DFT results

Within PBEsol ΔSCF on r2SCAN geometries, an O atom (bonded to 2 Hf at 2.05 to 2.12 Å and 2 Ta at 2.27 to 2.49 Å; 1.8 Å into the monoclinic HfO2(001) from the electrode's outer plane) in a stack of TaN(001)/m-HfO₂(001)/TaN(001) stack (remark: atoms' shifts narrowly missed their lab check; one small model of the interface; the stack has a lower, rebuilt form; the shift's zero is unsure by a few tenths of an eV) is found to have a core-level O 1s binding-energy shift (relative to the mean line 3 to 5.5 Å from the metal in the monoclinic HfO2(001)) of -0.16 eV, an initial-state part of the O 1s shift (relative to the mean line 3 to 5.5 Å from the metal in the monoclinic HfO2(001)) of 0.20 eV and a final-state (screening) part of the O 1s shift (relative to the mean line 3 to 5.5 Å from the metal in the monoclinic HfO2(001)) of -0.36 eV.
An O atom (neighbours Zn at 1.86 Å (which has 3 O), Zn at 1.90 Å (4 O), Zn at 1.94 Å (4 O); 2.72 Å from the defect) at an O vacancy holding one H (charge -1; as H on metal; the missing O was bonded to 1 In, 1 Ga and 1 Zn; nearest metals Ga at 2.1 Å, Zn at 2.3 Å, Zn at 3.1 Å, In at 3.4 Å and Zn at 3.5 Å) in amorphous In-Ga-Zn oxide (In:Ga:Zn = 1:3:6) was studied in LAK ΔSCF on r2SCAN geometries (remark: not checked against measurements; a learned potential made the glass; it may ionize in a larger cell; metals trap two of the electrons, and in HSE06 such forms are almost never as stable as charge +1; without the cell's charged background, about 0.2 eV higher per unit of positive charge), where its core-level O 1s binding-energy shift (relative to its element's mean in the defect-free film) equals -0.18 eV.
An O atom (bonded to Mo, and to Ta of the surface; one of 2 alike) of intact adsorbed MoO2Cl2 on structurally distorted (100)-oriented cubic TaN with a bare surface (at a coverage of 0.65/nm²) was studied in RPBE ΔSCF on r2SCAN+rVV10 geometries (remark: not checked against measurements; the thin slab distorts; the surface is metastable, as it has a lower form; the slab is probably too thin, so it may be 0.4 eV off), where its core-level O 1s binding-energy shift (relative to O bonded to Mo in gaseous MoO2Cl2, after adding the adsorbate-free surface's work function) equals -4.93 eV.
Interstitial O in beta-Ga2O3 (C2/m) (charge 0, on the O site with 3 Ga at 1.84 to 1.94 Å, atom: O with 1 O at 1.45 Å and 2 Ga at 1.86 to 1.92 Å, bonded to the defect's own O) was studied in PBEsol ΔSCF on r2SCAN geometries (remark: such values missed their lab check), where its core-level O 1s binding-energy shift (relative to the same site in the perfect crystal) equals 1.83 eV and its core-level O 1s binding-energy shift (relative to the mean over O's sites in the perfect crystal) equals 1.61 eV.
An O atom (bonded to 3 Al at 1.76 to 1.84 Å; 2.2 Å from the defect's centre; 3.6 Å into the amorphous Al2O3 from the interface) at an O vacancy (charge 0; 5.1 Å into the amorphous Al2O3 from the interface) in a stack of a-Al₂O₃/a-InGaZn₄O₇ stack was studied in HSE06 ΔSCF (remark: atoms' shifts narrowly missed their lab check; one small model of the interface), where its core-level O 1s binding-energy shift (relative to the same atom without the defect) equals 0.19 eV.
An O atom (neighbours Zn at 2.04 Å (which has 4 O), In at 2.08 Å (4 O), In at 2.29 Å (6 O), In at 2.45 Å (5 O); 2.83 Å from the defect) at an O vacancy holding one H (charge +1; as H on metal; the missing O was bonded to 1 In and 2 Zn; nearest metals Zn at 2.0 Å, In at 2.1 Å, Zn at 2.3 Å, Ga at 2.8 Å and Ga at 3.0 Å) in amorphous InGaZnO4 was studied in r2SCAN ΔSCF (remark: not checked against measurements; a learned potential made the glass; without the cell's charged background, about 0.2 eV higher per unit of positive charge), where its core-level O 1s binding-energy shift (relative to its element's mean in the defect-free film) equals -0.24 eV.
A surface O atom (bonded to 4 Zn; 1.7 Å below the surface's top heavy atom; one of 6 alike) of hydroxylated wurtzite ZnO(0001), with 5.6 bridging OH per nm² was studied in r2SCAN ΔSCF on r2SCAN+rVV10 geometries (remark: the slab has an unscreened polarization field; the slab's own field lowers the top's lines by roughly 0.2 eV against the substrate's), where its core-level O 1s binding-energy shift (relative to the substrate's own line) equals 0.01 eV and its initial-state part of the O 1s shift (relative to the substrate's own line) equals 0.08 eV.
Within HSE06 ΔSCF on r2SCAN geometries, an aluminum atom occupying a hafnium lattice site (AlHf) in monoclinic ordered Hf₀.₅Zr₀.₅O₂ (Pc) (polar orthorhombic phase, Hf and Zr in alternate (001) planes, charge -1, atom: O with 1 Hf at 2.01 Å and 2 Zr at 2.02 to 2.13 Å, 2.8 Å from the defect) (remark: such values missed their lab check) is found to have a core-level O 1s binding-energy shift (relative to the same site in the perfect crystal) of -0.72 eV and a core-level O 1s binding-energy shift (relative to the mean over O's sites in the perfect crystal) of -0.47 eV.
Within PBEsol ΔSCF on r2SCAN geometries, O on As's site next to interstitial H in zinc-blende GaAs (F-43m) (charge +2, atom: O with 1 H at 0.98 Å and 2 Ga at 2.05 to 2.06 Å, part of the defect) (remark: such values missed their lab check; one k-point can split like atoms by about 0.3 eV; less sure, as charge may have moved towards the hole) is found to have a core-level O 1s binding-energy shift (relative to O on As's site at charge +1) of 1.50 eV.
Within r2SCAN ΔSCF, an O atom (neighbours Zn at 2.00 Å (which has 4 O), Zn at 2.00 Å (3 O), Zn at 2.03 Å (4 O), In at 2.19 Å (6 O); 2.61 Å from the defect) at interstitial H (charge -1; as H on metal; nearest metals Zn at 1.7 Å, Zn at 1.7 Å, In at 2.7 Å, In at 3.0 Å and Zn at 3.0 Å) in amorphous indium-zinc oxide (1:5 In:Zn) (remark: not checked against measurements; a learned potential made the glass; usually not the lowest form at this charge; without the cell's charged background, about 0.2 eV higher per unit of positive charge) is found to have a core-level O 1s binding-energy shift (relative to its element's mean in the defect-free film) of -0.26 eV.
An O atom (bonded to 2 Si at 1.63 to 1.64 Å with an angle of 121°; 2.8 Å from the defect's centre; 2.1 Å into the amorphous SiO2 from the interface) at an O vacancy (charge 0; 2.5 Å into the amorphous SiO2 from the interface) in a stack of SiO₂/Si(110) interface was studied in HSE06 ΔSCF (remark: atoms' shifts narrowly missed their lab check; one small model of the interface), where its core-level O 1s binding-energy shift (relative to the mean line inside the amorphous SiO2 without the defect) equals -0.77 eV.
An O atom (bonded to 3 Hf at 2.05 to 2.26 Å; 4.9 Å into the amorphous HfO2 from the SiO2/HfO2 interface nearest the channel's lower face) in a stack of HfO2/SiO2 on Si(001) (model 2) was studied in PBEsol ΔSCF on HSE06 geometries (remark: atoms' shifts narrowly missed their lab check; one small model of the interface; a final state kept from drawing electrons into an empty level; includes this model's interface dipole), where its core-level O 1s binding-energy shift (relative to the mean line inside the amorphous SiO2 on the channel's upper face) equals -1.93 eV, its initial-state part of the O 1s shift (relative to the mean line inside the amorphous SiO2 on the channel's upper face) equals -0.62 eV and its final-state (screening) part of the O 1s shift (relative to the mean line inside the amorphous SiO2 on the channel's upper face) equals -1.31 eV.
An O atom (neighbours Zn at 1.87 Å (which has 4 O), In at 2.04 Å (5 O), In at 2.12 Å (5 O)) in amorphous multicomponent oxide with In, Ga and Zn cations in a mole ratio of 4:2:3 (quenched structure 6, no defects) was studied in r2SCAN ΔSCF (remark: not checked against measurements; a learned potential made the glass), where its core-level O 1s binding-energy shift (relative to its element's mean in the defect-free film) equals -0.36 eV.
Within r2SCAN ΔSCF on r2SCAN+rVV10 geometries, an O atom (in C6H15O3Ti; bonded to C and Ti, and to Ti of the surface) of the adsorbed product of the step O-Ti(OiPr)3* + H2O → O-Ti(OH)(OiPr)2* + iPrOH (earlier: Ti(OiPr)4 binds at O-H and loses OiPr as iPrOH) on hydroxylated anatase TiO2(001), with 4.7 terminal OH per nm² (coverage 0.78 per nm²) (remark: not checked against measurements; the real surface's full reconstruction is left out; the product may have lower forms) is found to have a core-level O 1s binding-energy shift (relative to O bonded to C and Ti in gaseous Ti(OiPr)4) of 0.21 eV, an initial-state part of the O 1s shift (relative to O bonded to C and Ti in gaseous Ti(OiPr)4) of 1.50 eV and a final-state (screening) part of the O 1s shift (relative to O bonded to C and Ti in gaseous Ti(OiPr)4) of -1.29 eV.
Within r2SCAN ΔSCF on r2SCAN+rVV10 geometries, an O atom (bonded to Ru) of intact adsorbed RuO4 on Ir(111), with a quarter layer of O in fcc hollows (2×2) (coverage 0.98 per nm²) (remark: not checked against measurements; a bond of the surface opens) is found to have a core-level O 1s binding-energy shift (relative to O bonded to Ru in gaseous RuO4, after adding the adsorbate-free surface's work function) of -4.40 eV, an initial-state part of the O 1s shift (relative to O bonded to Ru in gaseous RuO4, after adding the adsorbate-free surface's work function) of -0.77 eV and a final-state (screening) part of the O 1s shift (relative to O bonded to Ru in gaseous RuO4, after adding the adsorbate-free surface's work function) of -3.63 eV.
Within r2SCAN ΔSCF, Zn on Sn's site next to interstitial H in rutile SnO2 (P42/mnm) (charge -1, atom: O with 1 H at 0.99 Å, 2 Sn at 2.10 to 2.14 Å and 1 Zn at 2.35 Å, 1.0 Å from the defect) (remark: such values missed their lab check) is found to have a core-level O 1s binding-energy shift (relative to the perfect crystal) of 1.19 eV, an initial-state part of the O 1s shift (relative to the perfect crystal) of 0.66 eV and a final-state (screening) part of the O 1s shift (relative to the perfect crystal) of 0.53 eV.